{"compound": "bare Cu(111) slab", "system": "C atom (in C2H5S; bonded to 2 H, C and S) of the adsorbed product of the step EtSH → SEt* + H* (EtSH dissociates at a bond to H), coverage = 1.14/nm2", "method": "r2SCAN on r2SCAN+rVV10 geometries", "remark": "the product may have lower forms", "net Bader charge of the carbon atom in the ground state [e]": -0.05, "Bader charge of C with the core hole (hole charge included) [e]": -1.04, "number of electrons gained by the adsorbate on core-hole formation from Bader analysis, which overestimates the charge transfer": 0.59}
{"compound": "4H-SiC", "system": "Mo interstitial, 4H polytype, charge 0, atom: C with 4 Si at 1.87 to 2.02 Å and 1 Mo at 2.31 Å, 2.3 Å from the defect", "method": "DFT (r2SCAN)", "net Bader charge on C in the ground state [e]": -2.55, "defect-induced change in the Bader charge on carbon [e]": 0.18}
{"compound": "bare Ru(0001) slab", "system": "C atom (in C12H13Ru; bonded to 2 H and 2 C; one of 2 alike) of reacted (benzene)(1,3-cyclohexadiene)ruthenium (split into C12H13Ru (on Ru) and H (on Ru)), coverage = 0.99/nm2", "method": "r2SCAN on r2SCAN+rVV10 geometries", "remark": "other products may be lower; the hole is probably overscreened in this small cell; a charge-transfer final state, so the main line may lie higher", "Bader charge of C with the core hole (hole charge included) [e]": -1.05, "number of electrons gained by the adsorbate on core-hole formation from Bader analysis, which overestimates the charge transfer": 0.73}
{"compound": "clean α-Al₂O₃(0001) surface", "system": "C atom (bonded to H, C and N; C-C 1.37 Å, C-N 1.37 Å) of intact adsorbed pyrrole, coverage = 0.73/nm2", "method": "r2SCAN on r2SCAN+rVV10 geometries", "net Bader charge of the carbon atom in the ground state [e]": 0.34, "Bader charge of C with the core hole (hole charge included) [e]": -0.74, "number of electrons gained by the adsorbate on core-hole formation from Bader analysis, which overestimates the charge transfer": 0.11}